Calculated properties

[LDA] K2InH5 (P4/mmm): bulk modulus = 21 GPa
[GGA-PBEsol] HfTi2PdNi3P4 (Pm), +2% biaxial strain in the (001) plane: volume = 14.2 Å³ per atom
[MACE-MPA-0 (machine-learned potential)] Nb2Co3Ag2 (R3m): volume = 15.3 Å³ per atom
[GGA-PBEsol] CaPb4S5 (I4/m): mean electron effective mass = 0.25 electron masses
[GGA-PBEsol] Sr3Au2Fe2O5Se2 (I4/mmm): formation energy = -1.59 eV per atom
[GGA-PBEsol] Cu2In3Bi (Fmm2): volume = 20.3 Å³ per atom
[SevenNet-l3i5 (machine-learned potential)] YGe3 (Cmcm), +2% biaxial strain in the (100) plane, other dimensions held: energy relative to the unstrained cell = 8.651 meV/atom, mean in-plane stress, positive in tension = 3.147 GPa
[r2SCAN+D3(BJ)] W2MoS4Te2 (Cm), [010] axis strained uniaxially by +2%: volume = 20.6 Å³ per atom
[r²SCAN] VIrRhCo (Pmmm), under 8 GPa: volume = 12.3 Å³ per atom
[OFR2] SbAlO3 (Cm), on the lattice of SbGaO3: calculated band gap = 2.74 eV
[GGA-PBEsol] SrReTeO6 (P312): lowest optical phonon at the zone centre (negative if imaginary) = -119.3 cm⁻¹
[r²SCAN] Zr4GaSi (I422), under 1.5 GPa: density of states within about 0.2 eV of the Fermi level = 0.693 states/eV per atom
[MACE-MPA-0+D3(BJ) (machine-learned potential)] Ba4Sr3MgGe4 (Pm), +2.25% (001) biaxial strain: energy relative to the unstrained cell = 4.546 meV/atom, mean in-plane stress, positive in tension = 0.944 GPa
[r2SCAN+rVV10] Si2H2Cl4 (P21/c) (remark: doubtful): mean electron effective mass = 1.84 electron masses
[r²SCAN] CaAu2 (P6/mmm) (remark: doubtful): mean Fermi velocity = 9.182 10⁵ m/s
[PET-OMat-S (machine-learned potential)] NiTlTe (C2/m): formation energy = -0.14 eV per atom